Compound  Space group  observed  Functional  Modulus of rigidity [GPa]  Young's modulus [GPa]
monazite-type CaSO4  P21/c  CaSO4 (anhydrite, Cmcm): shear modulus = 29.1 GPa (isotropic polycrystalline average), Young's modulus = 87 GPa  r²SCAN+rVV10  41  106
orthorhombic ZnIn$_2$SnO$_6$ (zinc indium tin oxide)  Ibca  -  DFT-r2SCAN  65  173
monoclinic BaSiS$_3$  P2$_1$/c  -  r²SCAN+rVV10  15  39
monoclinic NbTe$_2$  -  -  r²SCAN+rVV10  26  65
orthorhombic intermetallic ScHfZr  Cmcm  -  DFT-r2SCAN  47  120
orthorhombic Ti$_3$GeO$_8$  C222  -  DFT-r2SCAN  69  185
rhombohedral HfTiC$_2$ (hafnium titanium carbide)  R-3m  -  DFT-r2SCAN  189  453
tetragonal intermetallic Ti$_4$Pd  I4/mmm  -  DFT-r2SCAN  43  115
epsilon-Ti2N  P42/mnm  -  DFT-r2SCAN  123  310
monoclinic SrGeS$_3$  P2$_1$/c  -  r²SCAN+rVV10  17  43
rhombohedral YBiTe$_3$ (yttrium bismuth telluride)  R3m  -  r²SCAN+D4  18  44
CuZn3  P63/mmc  -  DFT-r2SCAN  56  144
sodium bismuth fluoride  No. 123  -  DFT-r2SCAN  29  76
La3CS2  Fddd  -  DFT-r2SCAN  50  125
hexagonal ScAlCO  P6$_3$mc  -  DFT-r2SCAN  128  312
FeB-type TiB  -  Young's modulus = 371 GPa  DFT-r2SCAN  202  462
tetragonal LaInO (lanthanum indium oxide)  P4/nmm  -  DFT-r2SCAN  15  42
hexagonal intermetallic LaMgGa  P-62m  -  DFT-r2SCAN  37  90
chalcopyrite CdSnP$_2$  -  -  r²SCAN+rVV10  31  81
rhombohedral La$_4$Ni$_2$InB$_6$ (lanthanum nickel indium boride)  R-3m  -  DFT-r2SCAN  71  168
cubic intermetallic KAuGa  P2$_1$3  -  DFT-r2SCAN  6  16